formula	system	theory	remark	result
electron-impact dissociative attachment of MoF4(NH2) gas forming MoF3(NH2) and F⁻	-	B2GP-PLYP-D3(BJ)//ωB97X-D3(BJ)	not checked against measurements	thermodynamic energy threshold E_thr at 0 K 1.29 eV
gas-phase dissociative ionization e⁻ + Al(C5Me5)Me → AlMe + C5Me5⁺ + 2 e⁻	-	B2GP-PLYP-D3(BJ)//ωB97X-D3(BJ)	not checked against measurements	thermodynamic energy threshold E_thr at 0 K 8.64 eV
homogeneous gas-phase protolytic reaction between TaF5 and N2H4 producing Ta(NH2NH)F4 and HF	-	PW6B95-D3(BJ)//ωB97X-D3(BJ)	the same calculation in ωB97M-V missed its lab check on activation energies; the saddle lies below the separated products	enthalpy barrier at 298 K with respect to the free reactants on the singlet potential energy surface 12.5 kJ mol⁻¹
reaction Ru(Me-amd)(CO)2* → Ru(CO)2* + Me-amd* on Al-terminated RuAl(100)	Me-amd: N,N'-dimethylacetamidinate	RPBE//rev-vdW-DF2	no saddle, as the path falls straight to the products; the top lies below the separated reactants or products	maximum energy along the proposed reaction path, relative to the adsorbed reactant -0.50 eV
polar o-HfO2 with 6.25% of the cations replaced by Lu and 1.56% of the O sites left vacant as compensation	zero external stress, random alloy modelled by one Hf30Lu2O63 SQS	DFT (r2SCAN)	-	one third of the trace of the static dielectric tensor at fixed strain 21.4; static dielectric tensor component ε_11 at fixed strain, with 1 along the long axis a 19.0; κ along b (static, fixed strain) 22.9; clamped static relative permittivity along the polar axis c 22.3
SiHI* → SiI* + H* on the Ni/Si-terminated NiSi(010) surface (lattice parameters b < a < c)	-	optB88-vdW//rev-vdW-DF2	the same calculation in rev-vdW-DF2 missed its lab check	activation energy from the adsorbed reactant 0.47 eV
hydroxylated rutile SnO2(110), with 4.7 terminal OH and 4.7 bridging OH per nm²	Si atom (in C3H9Si; bonded to 3 C, and to O of the surface) of the adsorbed product of the step O-H* + SiMe3(NMe2) → O-SiMe3* + HNMe2, coverage 0.78 per nm²	r2SCAN ΔSCF on r2SCAN+rVV10 geometries	its lab check passed, but had no case like this; the product may have lower forms	BE(Si 2p3/2) relative to E_vac of the surface prior to adsorption (single-line experimental calibration) 105.49 eV
free pair of neutral oxygen and tantalum atoms	lowest-energy electronic solution found, head-on encounter, energy as E_CM	scalar-relativistic ωB97M-V	not checked against measurements	distance of closest approach at 300 eV 0.674 Å; distance of closest approach at 1000 eV 0.4754 Å; distance of closest approach at 3000 eV 0.3234 Å